SmInS3 (Pmc21); hybrid DFT (HSE06) (remark: 4f levels left out); calculated bandgap: 2.22 eV
YWB4 (Pbam); hybrid DFT (HSE06); calculated bandgap: 0.41 eV
Ge(NH2)2F2 (C2/m); hybrid DFT (HSE06); calculated bandgap: 5.71 eV
Ag4Mo5O17 (P-1); DFT (r2SCAN); calculated bandgap: 1.76 eV
ordered HgTe0.25S0.75 (Pmn21); hybrid DFT (HSE06); calculated bandgap: 0.28 eV
Y3SiSe2 (Immm); DFT (r2SCAN); calculated bandgap: 0.00 eV
Ba8Ga8O19 (C2/m); hybrid DFT (HSE06); calculated bandgap: 2.52 eV
SnSbTe3 (P21/m); hybrid DFT (HSE06); calculated bandgap: 0.00 eV